Calculated properties

According to DFT (PBEsol), the (010) monoclinic CaNb2O6 surface (C2/m) (3.8 Å film) has an E_surf of 0.7 J/m2.

At the r2SCAN meta-GGA level, the (110) tetragonal Al5CoTaTi3 surface (P4mm) (5.9 Å film) shows a calculated E_gap of 0.0 eV.

According to DFT (PBEsol), rhombohedral CoHgS2 (R-3m) has a N(E) within ~0.4 eV of EF of 0.460 states/eV per atom.

At the DFT (PBEsol) level, a neutral Se vacancy in La3SeO3 (R-3) (28-atom cell, from the pure elements) shows a formation energy E_f of 4.6 eV.

At the DFT (PBEsol) level, Bi on the Se site (Bi(Se)) (site 3 of 3) in monoclinic BaSe3 (Pc) (1 in 24) shows a mean nearest-neighbor distance dNN of the dopant site of 2.650 Å and a relative change in volume per atom of -1.034 %.

At the r2SCAN meta-GGA level, a neutral Pt-on-Mo antisite defect (Pt(Mo)) in tetragonal MoPt7 (I4/mmm) (40-atom cell, Pt-rich) shows a formation energy E_f of -0.8 eV.

According to PET-OMat-S (machine-learned potential), the neutral Li self-interstitial (Li(i)) in triclinic Br6Li2MnTl (P-1) (30-atom cell, from the pure elements) has a formation energy E_f of -2.4 eV.

At the r2SCAN meta-GGA level, the (11-20) surface of Ti4InSbN2 (P-6m2) (7.9 Å film) shows a N(E) within ~0.2 eV of EF of 0.593 states/eV per atom.